Calculated properties

Formula; Case; Method; Remark; Average displacement of the anions with respect to the cations [Å]; Effective anion charge averaged over the switching path [e]
wurtzite-structure AlN containing 4.17 at.% gallium and 4.17 at.% lutetium relative to total cations; σ = 0, Al44Ga2Lu2N48 SQS (one configuration), homogeneous P reversal, wurtzite → h-BN-like → inverted wurtzite; r²SCAN+rVV10; -; 1.178; -2.97
polar o-ZrO2 with 6.25% of the cations replaced by Ba and 3.12% of the O sites left vacant as compensation; (001) thin film, in-plane biaxial strain -2%, one Zr30Ba2O62 quasirandom supercell, homogeneous ferroelectric switching along the Pbcm path in which O²⁻ penetrates the cation planes; r²SCAN+rVV10; -; 0.623; -1.97
polar o-HfO2 with 6.25% of the cations replaced by La and 1.56% of the O sites left vacant as compensation; (111) thin film, in-plane biaxial strain +2%, one Hf30La2O63 quasirandom supercell, homogeneous ferroelectric switching along the Pbcm path in which O²⁻ penetrates the cation planes; r²SCAN+rVV10; -; 0.749; -2.04
wurtzite AlN with Fe on 16.7% of the cation sites; stress-free, one quasi-random Al40Fe8N48 cell, uniform polarization reversal through the layered hexagonal structure; r²SCAN+rVV10; an electronic state is unsure; 1.186; -2.80